{"formula": "Rb2YScTe4", "sg": "P2/m", "case": "Rb vacancy (VRb), site 1a at 0 0 0", "xc": "r2SCAN+rVV10 with HSE06 band edges", "remark": "further charges may be stable", "unpaired electrons (charge 0)": 1, "unpaired electrons (charge -1)": 0.00}
{"formula": "MgCdZn2S4", "sg": "I-42m", "case": "(1 1 0) surface plane, Zn2S2-terminated, with MgCdS2 beneath, from the bulk band edges", "xc": "DFT (r2SCAN)", "electron affinity [eV]": 4.07}
{"formula": "AgCu2NbSe4", "sg": "P-42m", "case": "Sr on Ag's site, in the growth that favours it most", "xc": "r2SCAN+rVV10 with HSE06 band edges", "formation energy with Fermi level at valence band top (charge +1) [eV]": 1.13, "formation energy with Fermi level at valence band top (charge 0) [eV]": 2.73, "formation energy with Fermi level at valence band top (charge -1) [eV]": 5.12}
{"formula": "BiFeO4", "sg": "I41md", "case": "(110) surface, ending in 2 O over BiFe", "xc": "DFT (r2SCAN)", "surface energy [J/m2]": 0.67}